| compound | system | theory | remark | transition level above valence band of amorphous InGaZn4O7 (+4/+3) [eV] | transition level above valence band of amorphous InGaZn4O7 (+3/+2) [eV] |
|---|---|---|---|---|---|
| substitutional N on an O site near the amorphous Al2O3/amorphous InGaZn4O7 interface | d_int = 6.4 Å (in a-InGaZn4O7, from interface #1) | HISS | one site in one model; a metastable level in HSE06; includes a wider rearrangement of the stack; the same calculation in HSE06 missed its lab check | 1.66 | 1.66 |